Formula; Symmetry; System; Theory; Remark; Result
oxygen vacancy in amorphous In–Ga–Zn–O (In:Ga:Zn = 1:4:1); -; -; HSE; "a learned potential made the glass; not checked against measurements; the RPA puts such levels lower in energy"; sample-to-sample standard deviation of the ε(+2/0) charge transition level, each charge state at its most stable site 0.20 eV
gaseous SiO; -; name: silicon monoxide; ωB97M-V//ωB97X-D3(BJ); "not checked against measurements; more diffuse functions might bind the anion more"; "AEA 0.00 eV; vertical electron detachment energy of the anion 0.05 eV"
bare MgO(100); -; "O atom (bonded to H and C, and to Mg of the surface; donating an H bond to O) of intact adsorbed acetylacetone (enol), coverage 0.71 per nm²"; r²SCAN+rVV10; at best metastable, as a reacted form is lower; "bonded O–H distance 1.03 Å; bonded O–C distance 1.32 Å; adsorbate–surface O–Mg bond length 2.34 Å; length of the hydrogen bond donated to oxygen, measured between H and the acceptor 1.51 Å; vertical offset Δz from the highest non-H atom of the pre-adsorption surface 2.3 Å"
amorphous In2O3; -; "O atom (bonded to 3 In; 3.50 Å from the defect) at interstitial H (charge +1; as a hydroxyl; nearest metals In at 2.7 Å, In at 2.7 Å, In at 2.7 Å, In at 2.8 Å and In at 2.9 Å)"; r²SCAN; "not checked against measurements; a learned potential made the glass; without the cell's charged background, about 0.2 eV higher per unit of positive charge; with the core hole its sign may differ"; "initial-state ΔBE(O 1s) vs. the O mean in the defect-free film -0.41 eV; initial-state O 1s core-level binding energy shift relative to the same atom in the defect-free structure 0.31 eV"
cubic Ta; Im3̄m; one chlorine atom captured by a single vacancy, Cl next to 5 Ta, including the vacancy's formation, Cl taken from HCl with release of H2; r²SCAN+rVV10 on rescaled r²SCAN geometries; not checked against measurements; "heat of solution without zero-point correction 2.31 eV; zero-point-corrected dissolution energy (zero-point term from r²SCAN) 2.31 eV"
amorphous TiO₂ with 4.1 OH/nm²; -; reaction O-H* + Ru(dmpd)2 → O-Ru(dmpd)* + Hdmpd (Ru(dmpd)2 = bis(2,4-dimethylpentadienyl)ruthenium), 1.46 nm² cell; r²SCAN+rVV10; "not checked against measurements; one patch of a glass that a learned potential made"; "E(adsorbed products) − E(separated reactants) -1.46 eV; reaction energy from the separated reactants to the separated products 0.56 eV; product desorption energy 2.02 eV"
α-quartz SiO₂(0001) surface with 9.7 geminal OH groups per nm²; -; etch step (*O)2SiF2 + HCl(g) + NH3(g) → (*O)SiClF2 + *OH + NH3(g) (HCl breaking the Si-O back bond, with NH3 as the proton's relay), 1.44 nm² cell; HSE06-D3(BJ)//r²SCAN+rVV10; -; "calculated E_gap (thin slab, incl. surface states, before reaction) 7.41 eV; highest occupied level of the slab relative to the vacuum level before reaction -9.11 eV; energy of the lowest unoccupied state of the initial slab, referenced to vacuum -1.70 eV; calculated band gap E_g of the thin slab after reaction (surface states included, any gas-phase product removed) 7.44 eV; slab HOMO energy vs. vacuum after reaction, with any gas-phase product removed -9.09 eV; bottom of the slab's unoccupied states relative to vacuum at the end of the step, with any evolved gas removed -1.65 eV"
cubic Dy₂O₃; Ia3̄; antimony substituting for dysprosium (Sb_Dy), on the 8a site with 6 O neighbours at a mean 2.28 Å, with the pure elements as reservoirs; rev-vdW-DF2 with HSE06 band edges; "the guest's 4f shell is frozen; not checked against measurements"; "formation energy ΔE_f with the Fermi level at the center of the bandgap 5.92 eV; equilibrium charge state for a mid-gap Fermi level 2 e"
amorphous HfO₂ with 6.7 OH/nm²; -; "reaction O-H* + Hf(NMe2)4 → O-Hf(NMe2)3* + HNMe2 (Hf(NMe2)4 = tetrakis(dimethylamido)hafnium) at a full inhibitor layer of chlorotrimethylsilane (bound by SiMe3Cl + H* → SiC3H9* + HCl; 2.5 per nm²), 1.19 nm² cell"; ωB97M-V//r²SCAN+rVV10; "not checked against measurements; a surface atom is drawn up, over an unknown barrier; from a constrained structure, not a true saddle; one patch of a glass that a learned potential made; the true top may be higher"; "E_TS relative to the separated reactants 0.59 eV; energy barrier with respect to the adsorbed state 1.65 eV; shift of the transition-state energy by the inhibitor, inhibited less uninhibited surface, each at its best site 2.72 eV"
WCl5 adsorbed on bare W(110); -; coverage 0.88 per nm², intact; rev-vdW-DF2; at best metastable, as a reacted form is lower in r2SCAN+rVV10; shortest W(ads)–W(surf) bond 2.61 Å
4H-SiC; P63mc; Pd on C's site, on the 2b site with 4 Si neighbours at a mean 1.88 Å; r²SCAN with HSE06 band edges; -; "ZPL energy for hole capture by the +1 charge state 1.75 eV; Franck-Condon shift d_FC for capture of a hole by a center of charge +1 0.63 eV; average phonon energy for hole capture in charge state +1 60 meV; classical activation barrier to radiationless hole capture at a centre of charge +1 0.50 eV; PL band width W(300 K) for hole capture by the +1 state 0.51 eV"
pair of neutral Si and Co atoms in vacuum; -; lowest electronic state found, spin-unrestricted; scalar-relativistic r²SCAN; -; "total spin squared ⟨S²⟩ at an interatomic distance of 1.8 Å 1.08; total spin squared ⟨S²⟩ at an interatomic distance of 2 Å 1.49"
amorphous InGaZnO4 (cooled at 270 K/ps); -; O atom (bonded to 1 In and 2 Ga at 1.86 to 2.14 Å), defect-free, quenched sample 6; r²SCAN with semicore states; "such values missed their lab check; a learned potential made the glass"; C_Q(¹⁷O) 4.73 MHz
third intermediate in the aqueous cleavage of the In-As bond of In(OH)2(H2O)-AsH2 (a cluster model of InAs) by H2SO4; -; "3 further explicit waters, etchant at 1 mol/L, its parts already together, a path on which the metal first binds the new group; at this point: with the bond whole and a new group other than water on the metal"; B3LYP-D4/C-PCM; -; length of the In–As bond to the leaving group 2.658 Å
gaseous Al(Me-amd); -; name: (N,N'-dimethylacetamidinato)aluminium; ωB97M-V//ωB97X-D3(BJ); -; cation relaxation energy (E_relaxed − E_neutral geometry) -0.35 eV
ε-Ti2N; P42/mnm; r2SCAN structure; PBEsol + Boltzmann transport with a constant relaxation time; "the same calculation in r2SCAN missed its lab check on Hall coefficients for a constant mean free path; so anisotropic that a polycrystal's value can lie far from the mean"; "weak-field ordinary Hall coefficient at 295 K with the magnetic field along the a axis -3.06 ×10⁻¹⁰ m³/C; ordinary Hall coefficient R_0 in the low-field limit (T = 295 K, H ∥ c, negative for electrons) 11.7 ×10⁻¹⁰ m³/C; directionally averaged low-field Hall coefficient R_0 at T = 295 K 1.85 ×10⁻¹⁰ m³/C"
a-InGaZnO (In:Ga:Zn = 2:2:1); -; O atom (bonded to 2 In and 1 Ga at 1.82 to 2.23 Å), defect-free, quenched sample 2; HSE06 on r²SCAN geometries; "such values missed their lab check; a learned potential made the glass"; C_Q(¹⁷O) 5.11 MHz
Mo(CO)₆ adsorbed on germanium (100)-(2×1) terminated with one H per dimer atom; -; coverage 0.78 per nm², intact; rev-vdW-DF2//r²SCAN+rVV10; not checked against measurements; binding energy to the surface (negative if bound) -0.36 eV
interstitial O at the asymmetric 52.2° grain boundary (3 -4 0)/(2 -11 10) (Σ75) in CsCl-type NiAl; -; site ranked 128 of 141 from the most stable by a learned potential, 0.81 solute atoms per nm²; PBEsol + Landauer transport; "the same calculation in r2SCAN missed its lab check on pure metals' clean boundaries; may depend on the cell's size; may not be converged"; "segregation-induced change in GB specific resistance 0.111 fΩ m²; specific resistance 0.800 fΩ m²; R̄ (incident from (3 4̄ 0) grain) 45.1 %; R̄ (incident from (2 1̄1 10) grain) 45.5 %; area-normalised Landauer conductance, G/A 0.5658 ×10¹⁵ S/m²"
NbB2; P6/mmm; Co migration by the vacancy mechanism, on Nb's site, paired with a vacancy of Nb; RPBE on r²SCAN geometries; not checked against measurements; solute–vacancy binding energy (positive = attractive) -0.01 eV
aqueous conversion of [Ce(C3H3O4)(OH)(H2O)6]²⁺ (dodecahedral, singlet, ligand bound by 1 carboxyl O, protonated at carboxyl O) to [Ce(C3H3O4)(OH)(H2O)7]²⁺ (tricapped trigonal prismatic, singlet, ligand bound by 1 carboxyl O, protonated at carboxyl O); -; "balanced by liquid water; ligand, in any protonation state: malonate"; ωB97M-V/SMD//B3LYP-D4 with 12 explicit outer waters and a learned potential's vibrations; "not checked against measurements; unsure by about 10 kJ/mol"; standard Gibbs energy change (ΔG°, 25 °C) 24.0 kJ/mol
HfO₂:Al (Pca2₁, 6.25% cation-site substitution, 1.56% of O sites vacant for charge balance); -; stress-free, one quasi-random Hf30Al2O63 cell; GGA-PBEsol; -; "ε_r^S (static, mean) 24.4; static dielectric constant along the long a axis at fixed strain 20.5; static dielectric constant along b at fixed strain 24.9; static dielectric constant along the polar c axis at fixed strain 27.8"
the aqueous cleavage of the Si-O bond of Si(CH2Cl)(OH)2-OSiH3 (a cluster model of a low-k film or a silane's monolayer) by water; -; 3 further explicit waters, in pure water, associative path; r²SCAN-D4/SMD//B3LYP-D4; this method missed its lab check; "Gibbs free energy barrier at 25 °C (largest rise from the reactants or any preceding minimum) 76.7 kJ/mol; log10(k_Eyring/s⁻¹) per bond at 25 °C in pure water -0.6"
non-crystalline In-Ga oxide of metal composition In:Ga = 1:1; -; "O atom (bonded to 1 In and 3 Ga; 3.93 Å from the defect) at interstitial H (charge -1; as a hydroxyl; nearest metals Ga at 2.5 Å, In at 2.6 Å, Ga at 2.8 Å, In at 3.2 Å and In at 3.3 Å)"; r²SCAN; "not checked against measurements; a learned potential made the glass; metals trap two of the electrons, and in HSE06 such forms are almost never as stable as charge +1; without the cell's charged background, about 0.2 eV higher per unit of positive charge; with the core hole its sign may differ"; "initial-state ΔBE(O 1s) vs. the O mean in the defect-free film -0.19 eV; initial-state O 1s core-level binding energy shift relative to the same atom in the defect-free structure 0.07 eV"